First-principles data

diffusion of Zn along the boundary of a Σ7 (321)[1̄11] symmetric tilt bicrystal of fcc Rh
functional: PBEsol
remark: the same calculation in r2SCAN missed its lab check
activation energy Q for diffusion parallel to [1̄11], incl. any defect formation: 2.03 eV
activation energy Q for diffusion parallel to [14̄5], incl. any defect formation: 2.03 eV